Simulation summary

compound, case, theory, remark, "core-level Si 2p3/2 binding energy (from the vacuum level of the adsorbate-free surface, calibrated to one measured line) [eV]", core-level Si 2p3/2 binding-energy shift (relative to the substrate's own line) [eV]
Si(100)-(2×1) with the dangling bond of every dimer atom saturated by one F, "surface Si atom (bonded to F and 2 Si, and to C of the adsorbate; 1.4 Å below the adsorbate-free surface's top heavy atom; one of 2 alike) beside reacted CO (inserted into a surface Si-Si bond), coverage 0.85 per nm²", PBEsol ΔSCF on r²SCAN+rVV10 geometries, other products may be lower, 106.66, 1.03